Simulation summary

When Li3ZnAg3 (space group Amm2) is calculated with DFT (PBEsol) (remark: doubtful: it relaxed to a cell whose proportions differ from the given one's by over 8%), the formation energy is -0.18 eV/atom.

When a (110)-oriented surface of MnP-type PdSi (space group Pnma) (5.8 Å film) is calculated with hybrid DFT (HSE06), the calculated band gap is 0.00 eV. As measured, bulk PdSi (B31, Pnma) has a band gap of 0 eV (a metal, no gap).

We ran HISS on the (010) surface of Rb3Li2I5 (space group Immm) (9.1 Å film) and found that its electron affinity is 1.74 eV.

When monoclinic Al5NbTi4 (space group Cm) is calculated with DFT (PBEsol), the density of states within about 0.4 eV of the Fermi level is 0.774 states/eV per atom.